First-principles data

a free-standing (011) film of 8 cation layers cut from polar orthorhombic (Pca21) ZrO2, polar axis c, with 1 × (O replaced by 2 Cl) on each face per 38 Å² cell, faces named by its polarization as cut by r²SCAN+rVV10 (remark: not checked against measurements; the film left that phase as it relaxed, and what it became depends on the search) -> average bond length in cation layer 7 from the positive polar surface 2.180 Å, average bond length in cation layer 8 from the positive polar surface 2.165 Å